First-principles data

Compound	Case	Functional	Remark	Result
the third intermediate in the aqueous cleavage of the Si-N bond of SiF3-NH2 (a cluster model of silicon nitride) by acid hydrolysis with H3O⁺	3 further explicit waters, etchant at 1 mol/L, associative path; at this point: adduct	ωB97M-V/SMD//B3LYP-D4	-	Wiberg bond index of the Si–N bond to the leaving group 0.47; IAO charge on the central Si atom 2.04 e; leaving N atom charge (IAO) -0.78 e; bond order (Wiberg) of the new Si–O linkage 0.69
oxygen vacancy in low-density amorphous InGaZnO4 (5.24 g/cm³)	168-atom model no. 5, EF = E_CBM, chemical potential from ½O2	HISS	a learned potential made the glass; not checked against measurements; the highest saddle's energy is only estimated; corrected for the glass's own relaxation	ΔEf(min) + ΔEm(long-range) for charge state +2 5.27 eV
diffusion of the Al self-interstitial along the metastable form of the coincidence interface of NiAl(110) with N-terminated wurtzite AlN(000-1)	matched at 8:11 surface cells, rotated by 12.4°, AlN strained by 3.7% and -2.7%	r²SCAN	this method missed its lab check; an idealized interface; the defect's lowest form includes an antisite, and might come apart; a path might leave an antisite behind; the clean interface may be only metastable	migration barrier along [1-10] 1.60 eV
aqueous conversion of [In(C6H5O2)(H2O)5]²⁺ (octahedral, singlet, ligand bound by 1 phenolic O, protonated at phenolic O) to [In(C6H5O2)(H2O)4]²⁺ (octahedral, singlet, ligand bound by 1 phenolic O and 1 phenolic OH, protonated at coordinated phenolic O)	balanced by liquid water; ligand, in any protonation state: catecholate	PBE0-D3(BJ)/SMD//B3LYP-D4 with no outer waters	not checked against measurements	standard free energy change ΔG° at 25 °C -4.3 kJ/mol
the reaction Al(Me-amd)(C2H5)* → Al(C2H5)* + Me-amd* on Al/Ir-terminated IrAl(110)	Me-amd: N,N'-dimethylacetamidinate	rev-vdW-DF2	this method missed its lab check; the saddle has no imaginary mode on a rigid slab	Ea from the adsorbed reactant 0.23 eV
bare (111) face of copper	reaction [C4H9S]* + HfCp(NMe2)3 → NMe2* + [C4H9S]Hf(C5H5)(NMe2)2* (HfCp(NMe2)3 = (cyclopentadienyl)tris(dimethylamido)hafnium) at a full inhibitor layer of diethyl sulfide (bound by Et2S → C4H9S* + ½ H2; 2.7 per nm²), less one molecule per cell,, lateral cell area: 1.48 nm²	optB88-vdW//r2SCAN+rVV10	not checked against measurements	reaction energy with the products still adsorbed, referenced to the separated reactants 0.28 eV
Si vacancy close to the SiO2/4H-SiC interface, SiO2 covering both polar faces of the 4H-SiC	0.7 Å into the 4H-SiC from interface 1, the Si face, (0001), of 4H-SiC against SiO2, at a site bonded to 3 C + 1 O, Fermi level at the VBM of 4H-SiC, against Si	HSE	one site in one model; not converged with the cell's size; not checked against measurements	ΔEf, charge state -2 11.71 eV; ΔEf, charge state -3 14.54 eV; ΔEf, charge state -4 17.99 eV
gas-phase dissociative electron attachment e⁻ + iBu → CH3CH(CH)CH3⁻ + H	parent molecule: isobutyl radical	B2GP-PLYP-D3(BJ)//ωB97X-D3(BJ)	not checked against measurements	thermochemical onset at 0 K 4.01 eV